When U4Co3PtSn2 [Amm2] is calculated with DFT (PBEsol), the cell volume per atom is 18.4 Å^3/atom.

We ran SevenNet-0 (machine-learned potential) on Sr2Ti2AsSbOF2 [I4mm] and found that its cell volume per atom is 19.1 Å^3/atom.